Simulation summary

1. Zr$_{6}$AuSn [Pm-3, cubic], neutral Sn on the Au site, calculated in a cell of 32 atoms: DFT (PBEsol) density of states within about 0.4 eV of the Fermi energy 0.930 states/eV per atom
2. CaPd$_{2}$PAs [I4mm, tetragonal], (1 0 0) surface plane, t$_{film}$ = 8.4 Å: HSE06 hybrid DFT density of states within about 0.2 eV of the Fermi energy 0.296 states/eV per atom
3. InAl$_{2}$P$_{2}$As [I-4m2, tetragonal], (1 0 0) surface plane, t$_{film}$ = 8.0 Å: HSE06 hybrid DFT electron affinity χ 4.0 eV
4. SrIr$_{2}$In$_{2}$ [I4/mmm, tetragonal]: r2SCAN+SOC density of states within about 0.2 eV of the Fermi energy 0.444 states/eV per atom
5. Nb$_{2}$Ru$_{6}$B [Fm-3m, cubic]: PET-OMat-S (machine-learned potential) aggregate compressional wave velocity V$_{P}$ 6.367 km/s, isotropic aggregate V$_{S}$ 3.408 km/s, θ$_{D}$^el 470.5 K
6. RbKNaSb [P-3m1, trigonal]: MACE-MPA-0 (machine-learned potential) G$_{Hill}$ 8.38 GPa, E$_{Hill}$ 20.54 GPa, C$_{11}$ 30.24 GPa, C$_{12}$ 10.76 GPa, C$_{13}$ 5.47 GPa, C$_{33}$ 16.07 GPa
7. Ca$_{2}$ScPd$_{3}$As$_{4}$ [P-4m2, tetragonal]: TM density of states within about 0.4 eV of the Fermi energy 0.381 states/eV per atom
8. La$_{8}$AsTe$_{4}$S$_{3}$ [R-3m, rhombohedral], Br incorporated on the S sublattice, 1 in every 6 substituted: mBEEF ΔE$_{sub}$ 1.8 eV
9. HfCuAl$_{2}$ [P4/mmm, tetragonal], neutral Cu on the Hf site, calculated in a cell of 32 atoms: r2SCAN meta-GGA average outward relaxation of the first-neighbor shell around the defect -0.068 Å, maximum host-atom displacement Δr$_{max}$ 0.071 Å
10. SrHfP$_{2}$ [R3m, rhombohedral], (11-20) surface plane, t$_{film}$ = 11.5 Å: HISS calculated E$_{gap}$ 0.6 eV
11. CdHgS$_{2}$ [I-42d, tetragonal], (1 1 0) surface plane, t$_{film}$ = 4.1 Å: DFT (PBEsol) surface energy per unit area 0.3 J m-2
12. Ta3AlC2 [P63/mmc], Mo substituting for Ta (3-fold site), 1 in 24: SOGGA11 density of states within about 0.4 eV of the Fermi energy 0.217 states/eV per atom
13. Rb4MoS4 [P-43m], neutral S vacancy, 36-atom cell, from the pure elements: PET-OMat-S+D3(BJ) (machine-learned potential) energy of formation 3.5 eV
14. Sc$_{5}$Pd$_{4}$Zn [P4/mmm, tetragonal], (1 0 1) surface plane, t$_{film}$ = 9.6 Å: r2SCAN meta-GGA density of states within about 0.2 eV of the Fermi energy 0.708 states/eV per atom
15. BaGeP$_{2}$ [I-42d, tetragonal], (1 1 0) surface plane, t$_{film}$ = 20.3 Å: r2SCAN meta-GGA calculated E$_{gap}$ 0.9 eV
16. Ca$_{3}$MgIn$_{12}$ [P4/mmm, tetragonal], neutral In vacancy (site 5 of 5), calculated in a cell of 32 atoms: HSE06 hybrid DFT density of states within about 0.4 eV of the Fermi energy 0.449 states/eV per atom
17. fergusonite GdNbO$_{4}$, (1 1 0) surface plane, t$_{film}$ = 9.6 Å: HSE06 hybrid DFT ionization potential 6.1 eV
18. TiPt$_{5}$P [P4/mmm, tetragonal], neutral Ti vacancy, calculated in a cell of 28 atoms: DFT (PBEsol) (remark: doubtful) density of states within about 0.4 eV of the Fermi energy 0.327 states/eV per atom
19. Ca$_{2}$Nb$_{3}$O$_{8}$ [C2/m, monoclinic]: r2SCAN-L (remark: doubtful: a missing or small moment may come from starting with too little spin, or none) density of states within about 0.4 eV of the Fermi energy 0.298 states/eV per atom
20. Ni9In2Sn [P4/mmm], Pd substituting for Ni (site 1 of 4), 1 in 36: SOGGA density of states within about 0.4 eV of the Fermi energy 1.130 states/eV per atom, degree of spin polarisation around E$_{F}$ -20.63 %, total spin magnetic moment of the cell 5.766 Bohr magnetons, largest local magnetic moment (spin contribution) 0.231 Bohr magnetons
21. TiSnTaS$_{6}$ [Cm, monoclinic]: HSE06+D3(BJ) density of states within about 0.2 eV of the Fermi energy 0.207 states/eV per atom
22. TaAs [P6$_{3}$/mmc, hexagonal]: r2SCAN meta-GGA cell volume per atom 17 A^3/atom
23. TaRu$_{5}$Si$_{4}$ [P4/mmm, tetragonal], (1 1 0) surface plane, t$_{film}$ = 4.1 Å: r2SCAN+D3(BJ)-ATM+SOC (remark: doubtful: it includes the strain energy of another functional's geometry) surface energy per unit area 2.4 J m-2
24. GdScCu8Ga2 [P-4m2]: HSE06 hybrid DFT net spin moment 0.6 Bohr magnetons per atom
25. SrAgTeF [P4/nmm, tetragonal], (1 0 0) surface plane, t$_{film}$ = 10.7 Å: PBEsol+D3(BJ) (remark: doubtful: it includes the strain energy of another functional's geometry) surface energy per unit area 0.9 J m-2
26. La$_{2}$GaTe [Cmcm, orthorhombic], (0 0 1) surface plane, t$_{film}$ = 13.1 Å: mBEEF work function Φ 2.8 eV
27. VTa$_{2}$NbC$_{4}$ [R-3m, rhombohedral]: r2SCAN+rVV10 density of states within about 0.4 eV of the Fermi energy 0.373 states/eV per atom
28. TlHgInBr$_{5}$Cl [P1, triclinic]: SevenNet-l3i5 (machine-learned potential) compression modulus 10 GPa
29. Zr$_{2}$MnCu [P4/mmm, tetragonal], (1 1 0) surface plane, t$_{film}$ = 6.8 Å: DFT (PBEsol) calculated E$_{gap}$ 0.0 eV
30. AgCu2Al2 [P4/mbm]: PET-OMat-S (machine-learned potential) cell volume per atom 14 A^3/atom
31. Sn$_{3}$SSe$_{5}$ [P31m, trigonal]: rev-vdW-DF2 formation energy per atom -0.4 eV per atom
32. Ti$_{3}$W$_{3}$Al$_{2}$ [R32, rhombohedral], (10-10) surface plane, t$_{film}$ = 4.1 Å: DFT (PBEsol) density of states within about 0.2 eV of the Fermi energy 1.060 states/eV per atom